First-principles data

| formula | symmetry | theory | result |
|---|---|---|---|
| TiIr2O5 | Cc | HSEsol | calculated electronic band gap 2.0 eV |
| CaRu2O5 | Pnma | DFT-r2SCAN | net magnetization 0.0 μB/atom |